Calculated properties

Cs2AlH3F2 (Amm2, orthorhombic) was studied in HSE06, where its bulk modulus equals 23 GPa. Within SevenNet-0 (machine-learned potential), ordered CoPTe0.75Se0.25 (Pc, monoclinic) is found to have a bulk modulus of 103 GPa. Within SevenNet-0+D3(BJ) (machine-learned potential), ordered K1.5Na0.5O (P-3m1, trigonal) (remark: doubtful: it relaxed to a cell whose proportions differ from the given one's by over 8%) is found to have a bulk modulus of 15 GPa. Within PET-OMAD-S (machine-learned potential), intermetallic Sr2AgZn (Amm2, orthorhombic) is found to have a bulk modulus of 27 GPa. Within PBEsol, intermetallic MoSn5 (I4/mcm, tetragonal) is found to have a bulk modulus of 83 GPa. Within PBEsol, intermetallic HfTiNbSn (P4mm, tetragonal) is found to have a bulk modulus of 128 GPa. Within PET-OMAD-S (machine-learned potential), Ca3AgIn2 (P4/mmm) is found to have a bulk modulus of 38 GPa. Within MACE-MPA-0 (machine-learned potential), V4Pd3 (P6/mmm) is found to have a bulk modulus of 169 GPa. Cs3KS2 (P-4m2) was studied in PBEsol, where its bulk modulus equals 16 GPa. As3Se2SCl3 (R3) was studied in rVV10, where its bulk modulus equals 33 GPa. La4B2O3N2 (Cm, monoclinic) was studied in SevenNet-l3i5 (machine-learned potential), where its bulk modulus equals 126 GPa. InAl3Ga2Se5S (Cm, monoclinic) was studied in PET-OMAD-S+D3(BJ) (machine-learned potential), where its bulk modulus equals 37 GPa. Within PET-OMat-S (machine-learned potential), MgZnGa4Se6Te2 (C2) is found to have a bulk modulus of 33 GPa. Within r²SCAN, CuAgHPS4 (P1, triclinic) is found to have a bulk modulus of 37 GPa. Within PBEsol, intermetallic Fe5PtPdNi3 (Amm2, orthorhombic) is found to have a bulk modulus of 212 GPa. Within PET-MAD-S 1.6+D3(BJ) (machine-learned potential), gallium vanadate (C2/m, monoclinic) is found to have a bulk modulus of 157 GPa. Ni4CuAl5 (P4/mmm) was studied in MACE-MPA-0 (machine-learned potential), where its bulk modulus equals 162 GPa. the sodium lithium rhodium hydride Na2LiRhH6 (Fm-3m, cubic) was studied in LDA, where its bulk modulus equals 47 GPa. TiRuIrAl (F-43m) was studied in MACE-MPA-0 (machine-learned potential), where its bulk modulus equals 253 GPa. Within PBEsol, Hf6CO2 (P-31m, trigonal) is found to have a bulk modulus of 182 GPa. Ag4In4TeSe7 (P1) was studied in MACE-MPA-0 (machine-learned potential), where its bulk modulus equals 36 GPa. ordered K0.5Rb0.5AgO2 (Amm2, orthorhombic) was studied in r²SCAN, where its bulk modulus equals 33 GPa. intermetallic Mn3Co5Ni2 (P4/mmm, tetragonal) was studied in PET-OMat-S (machine-learned potential) (remark: not the ground state), where its bulk modulus equals 71 GPa. Within PBEsol, intermetallic TiIr5 (Cmmm, orthorhombic) is found to have a bulk modulus of 343 GPa. YScTi2V2Ir4 (C222, orthorhombic) was studied in MACE-MPA-0 (machine-learned potential) (remark: doubtful: it relaxed to a cell whose proportions differ from the given one's by over 8%), where its bulk modulus equals 141 GPa. Within PBEsol, intermetallic TaMo10 (C2/m, monoclinic) is found to have a bulk modulus of 276 GPa. Within MACE-MPA-0 (machine-learned potential), the zirconium titanium nitride Zr2Ti2N3 (C2/m, monoclinic) is found to have a bulk modulus of 210 GPa. Within PET-OMAD-S (machine-learned potential), GaSi2GeC3N (Pm, monoclinic) is found to have a bulk modulus of 198 GPa. the lanthanum nickel indium germanide La3NiIn3Ge2 (P-62m, hexagonal) was studied in MACE-MPA-0 (machine-learned potential), where its bulk modulus equals 62 GPa. the yttrium scandium gallium selenide Y3Sc2GaSe6 (Cm, monoclinic) was studied in MACE-MPA-0 (machine-learned potential), where its bulk modulus equals 66 GPa. Ti5C4O (Immm, orthorhombic) was studied in MACE-MPA-0 (machine-learned potential), where its bulk modulus equals 261 GPa. GdPd2Si2 (Fmmm) was studied in SevenNet-0 (machine-learned potential), where its bulk modulus equals 125 GPa.